Fe7Pb in I4/mmm by SCAN+rVV10 => density of states within about 0.2 eV of the Fermi level 0.541 states/eV per atom, spin polarisation near the Fermi level -30.93 %, largest spin moment on one atom 2.654 μB
S2SnWY4 in P2/m by DFT-r2SCAN => density of states within about 0.2 eV of the Fermi level 0.581 states/eV per atom, shear modulus (Hill average) 34.49 GPa, Young's modulus (Hill average) 90.39 GPa, Poisson's ratio (Hill average) 0.310, longitudinal speed of sound in a polycrystal 4.463 km/s, transverse speed of sound in a polycrystal 2.340 km/s
Ca3Cu4Sr in P3m1, uniaxial strain ∥ [1-100]: +2% by r²SCAN+SOC => density of states within about 0.2 eV of the Fermi level 0.519 states/eV per atom
CCoLa2Pt in P4/mmm, with the lattice vectors of La2CoAuC by optB88-vdW => density of states within about 0.2 eV of the Fermi level 0.548 states/eV per atom, largest spin moment on one atom 0.000 μB
S4Sn3Zn in R-3m by DFT-r2SCAN => density of states within about 0.2 eV of the Fermi level 0.069 states/eV per atom
Co2Si2Zr in I4/mmm, -3% strain along the [100] axis, no transverse cell relaxation by mBEEF => density of states within about 0.2 eV of the Fermi level 0.378 states/eV per atom, energy relative to the unstrained cell 13.96 meV/atom, uniaxial stress, positive in tension -11.33 GPa
Ge2NiY6 in P-62m, (10-10) in-plane biaxial strain of +2% by vdW-DF3-opt1 => density of states within about 0.2 eV of the Fermi level 1.379 states/eV per atom
tellurium (Te) in Pm-3m by vdW-DF3-opt2 => density of states within about 0.2 eV of the Fermi level 0.560 states/eV per atom, mean Fermi velocity 15.90 10⁵ m/s
Cr2B in I4/mcm, -2% biaxial strain in the (001) plane by MS-PBEl => density of states within about 0.2 eV of the Fermi level 0.709 states/eV per atom, energy relative to the unstrained cell 13.74 meV/atom, mean in-plane stress, positive in tension -12.19 GPa
CrHf8 in I4/mmm by DFT-HSE06 => density of states within about 0.2 eV of the Fermi level 1.071 states/eV per atom
Al3As2InN2 in Cm, at a pressure of 6 GPa by DFT-PBEsol => density of states within about 0.2 eV of the Fermi level 0.076 states/eV per atom
Zr4ZnSnC2 in P-6m2 by DFT-r2SCAN => density of states within about 0.2 eV of the Fermi level 0.533 states/eV per atom
AsFeNi in P-62m, 120° spin configuration by optB86b-vdW => density of states within about 0.2 eV of the Fermi level 0.776 states/eV per atom, largest spin moment on one atom 1.966 μB, energy relative to the parallel start 11.64 meV per Fe atom
AuSbTe in C2/m by DFT-HSE06 => density of states within about 0.2 eV of the Fermi level 0.200 states/eV per atom
Ta4Cu in I4/m by r²SCAN+rVV10 => density of states within about 0.2 eV of the Fermi level 1.022 states/eV per atom
MgRh2V in Fm-3m by r²SCAN-L => density of states within about 0.2 eV of the Fermi level 1.059 states/eV per atom, mean Fermi velocity 1.853 10⁵ m/s, spin polarisation near the Fermi level 75.33 %, largest spin moment on one atom 0.762 μB
Cu6Pd2BiSb in P-6m2 by BLYP (remark: doubtful) => density of states within about 0.2 eV of the Fermi level 0.310 states/eV per atom
ScSiGe in Cmcm, on the lattice of ScAlGe by r²SCAN+rVV10 => density of states within about 0.2 eV of the Fermi level 0.361 states/eV per atom
Ti4AuAsP2 in P-6m2 by DFT (LDA) => density of states within about 0.2 eV of the Fermi level 0.839 states/eV per atom
Rh4Co5 in I4/mmm by DFT-PBEsol => density of states within about 0.2 eV of the Fermi level 1.529 states/eV per atom, spin polarisation near the Fermi level -11.47 %, largest spin moment on one atom 1.638 μB
AsSe2 in R-3m by rVV10 (remark: doubtful: it relaxed to a cell whose proportions differ from the given one's by over 8%) => density of states within about 0.2 eV of the Fermi level 0.740 states/eV per atom
Si6V2W in C222, +2% strain along the [001] axis, no transverse cell relaxation by DFT-PBEsol => density of states within about 0.2 eV of the Fermi level 0.517 states/eV per atom, energy relative to the unstrained cell 7.076 meV/atom, uniaxial stress, positive in tension 8.405 GPa
Ba4Pt in Pm-3m, (001) in-plane biaxial strain of +1.5% by DFT-r2SCAN => density of states within about 0.2 eV of the Fermi level 0.758 states/eV per atom, energy relative to the unstrained cell 2.514 meV/atom, mean in-plane stress, positive in tension 0.501 GPa
O3ScTi in Pm-3m by SCAN => density of states within about 0.2 eV of the Fermi level 0.567 states/eV per atom
Cr3Ni2 in P4/mmm by DFT-PBEsol (remark: doubtful) => density of states within about 0.2 eV of the Fermi level 1.244 states/eV per atom, spin polarisation near the Fermi level -11.10 %, largest spin moment on one atom 2.123 μB, magnetocrystalline anisotropy (positive for an easy axis) 0.017 meV/atom, magnetocrystalline anisotropy per volume (positive for an easy axis) 0.243 MJ/m³, orbital moment of the most magnetic element -0.003 μB
BaBiCaO6Sn in F-43m, with the lattice vectors of BaSrSnBiO6 by DFT-PBEsol => density of states within about 0.2 eV of the Fermi level 0.108 states/eV per atom
Bi3O in P6_3/mcm by DFT-HSE06 (remark: doubtful) => density of states within about 0.2 eV of the Fermi level 0.285 states/eV per atom
HfNi5Y4 in P4/mmm by DFT-r2SCAN => density of states within about 0.2 eV of the Fermi level 0.719 states/eV per atom
Ga2In in I4/mmm, uniaxial strain ∥ [100]: +3% by DFT-r2SCAN (remark: doubtful: the k-mesh, or the interpolation on it, may be too coarse) => density of states within about 0.2 eV of the Fermi level 0.370 states/eV per atom, mean Fermi velocity 12.45 10⁵ m/s, energy relative to the unstrained cell 2.694 meV/atom, uniaxial stress, positive in tension 0.791 GPa
Co3Pt2Ni in P3m1 by DFT-PBEsol => density of states within about 0.2 eV of the Fermi level 1.018 states/eV per atom, spin polarisation near the Fermi level -64.60 %, largest spin moment on one atom 1.902 μB
CrCuTe2 in R-3m by DFT-r2SCAN => density of states within about 0.2 eV of the Fermi level 0.084 states/eV per atom, spin polarisation near the Fermi level 88.07 %, largest spin moment on one atom 3.276 μB
HfN2Ti in R-3m, at a pressure of 2 GPa by DFT-r2SCAN => density of states within about 0.2 eV of the Fermi level 0.386 states/eV per atom, mean Fermi velocity 6.522 10⁵ m/s